HSE06 + transition-state theory with r2SCAN prefactors run on interstitial H in amorphous In-Si oxide (In:Si = 14:1) (remark: a learned potential made the glass; the activation energy is too high, to judge by measurements on In-Ga-Zn oxides) finished: standard deviation over samples of the activation energy of the defect's diffusivity (charge +1, 100 to 400 °C) = 0.12 eV